Q: What does PBEsol+SOC give for a (010)-oriented film of YLuO4 (about 7 Å thick (on the ordered crystal's own axes))?
A: The theoretical band gap is 2.67 eV.

Q: What does DFT-r2SCAN give for the (101) surface of Ti4Ru5Al (P4/mmm) (6.0 Å film)?
A: The theoretical band gap is 0.00 eV.

Q: What does HSE12s give for the BaRbBr3(1 0 0) surface (Pmmn) (12.2 Å film)?
A: The theoretical band gap is 5.09 eV.

Task: estimate the r²SCAN+SOC result for the Nb4O5(0 0 1) surface (P42/nmc) (9.6 Å film).
Answer: theoretical band gap 0.00 eV

Q: What does DFT-HSE06 give for a (0001) film of Mg2Sc3Pd4 (about 9 Å thick (on the ordered crystal's own axes), with Zr for the outermost Sc)?
A: The theoretical band gap is 0.00 eV.

Experimentally, bulk MgCsI3 (CsNiCl3 type, P63/mmc) has a band gap of 4.8 eV (approximate value).
Q: What does DFT-HSE06 give for the MgCsI3(10-10) surface (P63/mmc) (14.1 Å film)?
A: The theoretical band gap is 4.38 eV.

Task: estimate the DFT-HSE06 result for ordered WSe0.5Te1.5 (P2/m).
Answer: theoretical band gap 1.21 eV

Task: estimate the DFT-HSE06 result for the Ti2N2O(0 1 0) surface (Cmc21) (12.0 Å film).
Answer: theoretical band gap 3.19 eV